Computed values

Crystal, Space group, Method, Result
Y4CoNi3, Pmm2, DFT-r2SCAN, main component Vzz of the EFG tensor at Co -2.57 ×10²¹ V/m²; Co quadrupolar asymmetry parameter ηQ 0.50; abs(CQ) for Co 26.1 MHz; position of the highest-frequency peak in the cobalt NQR spectrum 5.44 MHz
CsP7, Pbcm, r2SCAN+rVV10, main component Vzz of the EFG tensor at Cs -6.49 ×10²¹ V/m²; Cs quadrupolar asymmetry parameter ηQ 0.45; abs(CQ) for Cs 0.539 MHz; position of the highest-frequency peak in the cesium NQR spectrum 0.113 MHz
LaMg2GaN, Cmcm, DFT-r2SCAN, main component Vzz of the EFG tensor at N 0.78 ×10²¹ V/m²; N quadrupolar asymmetry parameter ηQ 0.20; abs(CQ) for N 0.385 MHz; position of the highest-frequency peak in the nitrogen NQR spectrum 0.308 MHz
Zr5VAu2, P-4m2, DFT-r2SCAN, main component Vzz of the EFG tensor at V 2.68 ×10²¹ V/m²; V quadrupolar asymmetry parameter ηQ 0.02; abs(CQ) for V 3.37 MHz; position of the highest-frequency peak in the vanadium NQR spectrum 0.722 MHz
Rb2SrCeO4, P2/m, DFT-r2SCAN, main component Vzz of the EFG tensor at Sr 10.1 ×10²¹ V/m²; Sr quadrupolar asymmetry parameter ηQ 0.60; abs(CQ) for Sr 74.8 MHz; position of the highest-frequency peak in the strontium NQR spectrum 12.1 MHz; main component Vzz of the EFG tensor at Ce 22.3 ×10²¹ V/m²; Ce quadrupolar asymmetry parameter ηQ 0.29
BaCa4Zn2, Cmmm, DFT-r2SCAN, main component Vzz of the EFG tensor at Ba 8.62 ×10²¹ V/m²; Ba quadrupolar asymmetry parameter ηQ 0.00; abs(CQ) for Ba 49.2 MHz; position of the highest-frequency peak in the barium NQR spectrum 24.6 MHz; main component Vzz of the EFG tensor at Zn -1.11 ×10²¹ V/m²; Zn quadrupolar asymmetry parameter ηQ 0.07
KAlSb4, Pnma, r2SCAN+rVV10, main component Vzz of the EFG tensor at K 0.30 ×10²¹ V/m²; K quadrupolar asymmetry parameter ηQ 0.83; abs(CQ) for K 0.443 MHz; position of the highest-frequency peak in the potassium NQR spectrum 0.246 MHz; main component Vzz of the EFG tensor at Al 0.22 ×10²¹ V/m²; Al quadrupolar asymmetry parameter ηQ 0.20
Sr3In4Sn2, C2/m, DFT-r2SCAN, main component Vzz of the EFG tensor at Sn -18.0 ×10²¹ V/m²; Sn quadrupolar asymmetry parameter ηQ 0.33
K6AlBi3, P21/m, r2SCAN+rVV10, main component Vzz of the EFG tensor at Al 4.03 ×10²¹ V/m²; Al quadrupolar asymmetry parameter ηQ 0.22; abs(CQ) for Al 14.3 MHz; position of the highest-frequency peak in the aluminum NQR spectrum 4.25 MHz
ZnCoGeO4, P4122, r2SCAN+U, main component Vzz of the EFG tensor at Zn -2.44 ×10²¹ V/m²; Zn quadrupolar asymmetry parameter ηQ 0.76; abs(CQ) for Zn 7.21 MHz; position of the highest-frequency peak in the zinc NQR spectrum 1.98 MHz; main component Vzz of the EFG tensor at Co -2.00 ×10²¹ V/m²; Co quadrupolar asymmetry parameter ηQ 0.76
MgCu4Si2, R-3m, DFT-r2SCAN, main component Vzz of the EFG tensor at Mg -0.60 ×10²¹ V/m²; Mg quadrupolar asymmetry parameter ηQ 0.00; abs(CQ) for Mg 2.87 MHz; position of the highest-frequency peak in the magnesium NQR spectrum 0.862 MHz; main component Vzz of the EFG tensor at Si 2.26 ×10²¹ V/m²; Si quadrupolar asymmetry parameter ηQ 0.00
BaScBSe4, P21/m, DFT-r2SCAN, main component Vzz of the EFG tensor at Ba 6.29 ×10²¹ V/m²; Ba quadrupolar asymmetry parameter ηQ 0.46; abs(CQ) for Ba 35.9 MHz; position of the highest-frequency peak in the barium NQR spectrum 18.6 MHz; main component Vzz of the EFG tensor at Sc -3.03 ×10²¹ V/m²; Sc quadrupolar asymmetry parameter ηQ 0.87
Sc2Ni2Be, C2/c, DFT-r2SCAN, main component Vzz of the EFG tensor at Sc 2.60 ×10²¹ V/m²; Sc quadrupolar asymmetry parameter ηQ 0.59; abs(CQ) for Sc 13.8 MHz; position of the highest-frequency peak in the scandium NQR spectrum 2.86 MHz; main component Vzz of the EFG tensor at Ni 5.19 ×10²¹ V/m²; Ni quadrupolar asymmetry parameter ηQ 0.81
Ca2Ni2Sn, Immm, DFT-r2SCAN, main component Vzz of the EFG tensor at Ca -2.06 ×10²¹ V/m²; Ca quadrupolar asymmetry parameter ηQ 0.97; abs(CQ) for Ca 2.03 MHz; position of the highest-frequency peak in the calcium NQR spectrum 0.391 MHz; main component Vzz of the EFG tensor at Ni -1.65 ×10²¹ V/m²; Ni quadrupolar asymmetry parameter ηQ 0.15
Ra(OH)Cl, Pnma, DFT-r2SCAN, main component Vzz of the EFG tensor at Ra 10.4 ×10²¹ V/m²; Ra quadrupolar asymmetry parameter ηQ 0.39; main component Vzz of the EFG tensor at O 13.5 ×10²¹ V/m²; O quadrupolar asymmetry parameter ηQ 0.01; abs(CQ) for O 8.35 MHz; position of the highest-frequency peak in the oxygen NQR spectrum 2.50 MHz
CuSeO4, C2221, r2SCAN+U, main component Vzz of the EFG tensor at Cu -19.7 ×10²¹ V/m²; Cu quadrupolar asymmetry parameter ηQ 0.10; abs(CQ) for Cu 105 MHz; position of the highest-frequency peak in the copper NQR spectrum 52.4 MHz; main component Vzz of the EFG tensor at Se -1.25 ×10²¹ V/m²; Se quadrupolar asymmetry parameter ηQ 0.04
CmBS3, Pna21, DFT-r2SCAN, main component Vzz of the EFG tensor at B 2.54 ×10²¹ V/m²; B quadrupolar asymmetry parameter ηQ 0.09; abs(CQ) for B 2.50 MHz; position of the highest-frequency peak in the boron NQR spectrum 1.25 MHz
Cs2CO3, P63/mmc, DFT-r2SCAN, main component Vzz of the EFG tensor at C 3.08 ×10²¹ V/m²; C quadrupolar asymmetry parameter ηQ 0.00; main component Vzz of the EFG tensor at O -12.0 ×10²¹ V/m²; O quadrupolar asymmetry parameter ηQ 0.96; abs(CQ) for O 7.42 MHz; position of the highest-frequency peak in the oxygen NQR spectrum 1.98 MHz
TiPd5Cu4, P4/mmm, DFT-r2SCAN, main component Vzz of the EFG tensor at Ti 2.01 ×10²¹ V/m²; Ti quadrupolar asymmetry parameter ηQ 0.00; abs(CQ) for Ti 12.0 MHz; position of the highest-frequency peak in the titanium NQR spectrum 2.57 MHz
VCr5Ge2, P-4m2, DFT-r2SCAN, main component Vzz of the EFG tensor at V 0.64 ×10²¹ V/m²; V quadrupolar asymmetry parameter ηQ 0.00; abs(CQ) for V 0.810 MHz; position of the highest-frequency peak in the vanadium NQR spectrum 0.174 MHz; main component Vzz of the EFG tensor at Ge -0.81 ×10²¹ V/m²; Ge quadrupolar asymmetry parameter ηQ 0.60
Ba6TeS4, Cmcm, r2SCAN+rVV10, main component Vzz of the EFG tensor at Te -7.66 ×10²¹ V/m²; Te quadrupolar asymmetry parameter ηQ 0.98
PbAl2(SeO3)4, P1, DFT-r2SCAN, main component Vzz of the EFG tensor at Pb 14.2 ×10²¹ V/m²; Pb quadrupolar asymmetry parameter ηQ 0.22
La2RhSe, Cmcm, r2SCAN+rVV10, main component Vzz of the EFG tensor at Rh -3.09 ×10²¹ V/m²; Rh quadrupolar asymmetry parameter ηQ 0.32; main component Vzz of the EFG tensor at Se -1.43 ×10²¹ V/m²; Se quadrupolar asymmetry parameter ηQ 0.98
ZnCo3(P2O7)2, P21/c, r2SCAN+U, main component Vzz of the EFG tensor at Zn 9.76 ×10²¹ V/m²; Zn quadrupolar asymmetry parameter ηQ 0.15; abs(CQ) for Zn 28.8 MHz; position of the highest-frequency peak in the zinc NQR spectrum 8.60 MHz